DFT results

glassy La18.18Si18.18O63.64, Zn at the La position, averaged over sites
functional: HSE
remark: this method missed its lab check; a learned potential made the glass; only 2 of 6 sites gave a value
0 → -1 charge transition level above the valence band top, atoms fixed in the relaxed structure of charge state 0: 3.10 eV
vertical CTL (0 → -1) depth from the CBM: 2.81 eV
-1 → 0 charge transition level above the valence band top, atoms fixed in the relaxed structure of charge state -1: -0.04 eV
vertical CTL (-1 → 0) depth from the CBM: 5.96 eV

glassy 70.1SiO2–19.5Na2O–10.4Al2O3 (mol%)
functional: r2SCAN+rVV10
remark: a learned potential made the glass; this method failed its lab check; its conductivities tend to be low
100 K thermal conductivity by the Allen-Feldman (AF) method: 0.444 W/(m·K)
150 K thermal conductivity by the Allen-Feldman (AF) method: 0.603 W/(m·K)
200 K thermal conductivity by the Allen-Feldman (AF) method: 0.710 W/(m·K)
250 K thermal conductivity by the Allen-Feldman (AF) method: 0.786 W/(m·K)
400 K thermal conductivity by the Allen-Feldman (AF) method: 0.919 W/(m·K)
500 K thermal conductivity by the Allen-Feldman (AF) method: 0.967 W/(m·K)

amorphous Si89B11 oxynitride with 72% N
functional: r2SCAN+rVV10
remark: a learned potential made the glass
mass per unit volume: 2.905 g/cm^3
Young's modulus: 207.550 GPa
average coordination number of the cations: 3.928
mean bond distance: 1.697 Å
formation energy: -1.489 eV/atom

amorphous Ge50Si20S30
functional: r2SCAN+rVV10
remark: a learned potential made the glass; this method failed its lab check; its conductivities tend to be low
100 K thermal conductivity by the Allen-Feldman (AF) method: 0.251 W/(m·K)
150 K thermal conductivity by the Allen-Feldman (AF) method: 0.284 W/(m·K)
200 K thermal conductivity by the Allen-Feldman (AF) method: 0.298 W/(m·K)
250 K thermal conductivity by the Allen-Feldman (AF) method: 0.306 W/(m·K)
400 K thermal conductivity by the Allen-Feldman (AF) method: 0.315 W/(m·K)
500 K thermal conductivity by the Allen-Feldman (AF) method: 0.317 W/(m·K)